compound	case	theory	remark	baseline mean ICOHP per surviving O–Y back bond, prior to modification, surface O that goes on to bond 1 added H [eV]	average O-Y back-bond ICOHP after surface modification (unbroken bonds, surface O with 1 added H) [eV]
initially clean bixbyite Y2O3(111) after adsorption of 4.6 HF/nm²	1.94 nm² slab cell	r2SCAN+rVV10	a rebuilt layer, which a real surface needn't reach; from a provisional projection	-4.42	-2.40